- Pm-3m RbHgF3(100) on R-3m CuRhO2(10-14): r²SCAN+rVV10 shortest interatomic distance across the interface 1.95 Å
- crystalline HfNb deposited on a-ZrO2, with 7 O/nm² at the interface: r2SCAN meta-GGA (remark: a learned potential made the glass; this method failed its lab check) effective work function 3.463 eV